First-principles data

willemite-II Si₃N₄ in #220, (001) in-plane biaxial strain of -1% by PBEsol → frequency of the lowest Γ-point optical mode (negative values denote imaginary frequencies) 269.7 cm^-1, mean high-frequency relative permittivity 4.733 [expt.: unstrained Si3N4 (amorphous): electronic permittivity = 4.2]
BaSnTi2O6 in Pmm2 by SevenNet-0 (machine-learned potential) → frequency of the lowest Γ-point optical mode (negative values denote imaginary frequencies) -91.15 cm^-1
BaHfS3 in P3m1 by PET-MAD-S 1.6 (machine-learned potential) → frequency of the lowest Γ-point optical mode (negative values denote imaginary frequencies) 68.40 cm^-1
gallium aluminum nitride Ga₅AlN₆ in #146 by PBEsol → frequency of the lowest Γ-point optical mode (negative values denote imaginary frequencies) 144.3 cm^-1
Cu3Au-type Ag₃Au, in the Ag₃In lattice by WC → frequency of the lowest Γ-point optical mode (negative values denote imaginary frequencies) 94.56 cm^-1
ordered Mg₀.₂Zn₀.₈Se in #160 by SevenNet-l3i5 (machine-learned potential) → frequency of the lowest Γ-point optical mode (negative values denote imaginary frequencies) 29.95 cm^-1
pyrite-type NiAs2 in Pa-3 by PET-OMat-S (machine-learned potential) → frequency of the lowest Γ-point optical mode (negative values denote imaginary frequencies) 95.68 cm^-1
barium titanium niobium oxide Ba₂TiNbO₆ in #225 by SevenNet-l3i5 (machine-learned potential) → frequency of the lowest Γ-point optical mode (negative values denote imaginary frequencies) 109.0 cm^-1
CaH2O2 in P-3m1, -0.75% biaxial strain in the (0001) plane by PBE+D3(BJ) → frequency of the lowest Γ-point optical mode (negative values denote imaginary frequencies) 253.1 cm^-1, mean high-frequency relative permittivity 2.743, polarization-averaged long-wavelength refractive index 1.656, birefringence n∥ − n⊥ relative to the optic axis -0.062 [expt.: unstrained CaH2O2 (P-3m1): refractive index = 1.57; unstrained CaH2O2 (portlandite, P-3m1): size of the birefringence = 0.029 (optically negative)]
ScYN2 in P3m1 by PBEsol → frequency of the lowest Γ-point optical mode (negative values denote imaginary frequencies) 225.4 cm^-1, mean high-frequency relative permittivity 7.230, polarization-averaged long-wavelength refractive index 2.689
Ni2Si in I4/mmm by PBE → frequency of the lowest Γ-point optical mode (negative values denote imaginary frequencies) 213.7 cm^-1
B₂PN in #115 by PBEsol → frequency of the lowest Γ-point optical mode (negative values denote imaginary frequencies) 402.6 cm^-1